HSE predicts that Ba2LuBiO6 (R-3) has a theoretical direct band gap of 3.522 eV.
GGA-PBEsol gives BaSrScNbO6 (Cm) (+0.5% biaxial strain in the (001) plane) (remark: without LO-TO splitting) a maximum zone-center phonon frequency (no LO-TO splitting) of 793 cm-1.
HSE predicts that AlY₂Zn (Imm2) (remark: doubtful: it includes the strain energy of another functional's geometry) has a relative energy vs. the Fm3̄m polymorph of 98.68 meV per atom.
HSE gives Br₆CdRb₂Sn (R3) a theoretical direct band gap of 2.935 eV.
GW (G0W0@HSE06) predicts that SO2 (Aea2) has a theoretical direct band gap of 7.637 eV.
LDA gives BaCaMgTe₃ (Cmcm) (+3% biaxial strain in the (100) plane, other dimensions held) a theoretical band gap Eg of 1.57 eV.
GGA-PBEsol gives AgPd₂W (P4/mmm) a stiffness matrix element C13 of 153.9 GPa, a stiffness matrix element C33 of 257.1 GPa, a stiffness matrix element C44 of 93.74 GPa, a ħω_p (directional average) of 6.107 eV, a Drude ħω_p (ab-plane component) of 6.436 eV and a Drude ħω_p (c-axis component) of 5.387 eV.
PET-OMat-S (machine-learned potential) gives Be2Ge2P3Sb (C2) a polycrystalline shear modulus in the Voigt-Reuss-Hill approximation of 52.53 GPa, an E_Hill of 126.2 GPa, a Hill-averaged Poisson ratio of 0.202, a longitudinal wave velocity of the polycrystalline aggregate of 5.923 km/s, a transverse acoustic velocity vT in polycrystalline form of 3.620 km/s and a θD from elastic constants of 441.6 K.